DFT results

At the LDA level, Zr2O(001) surface (P42/mnm, tetragonal) (d_slab = 6.5 Å) shows a work function of 3.5 eV.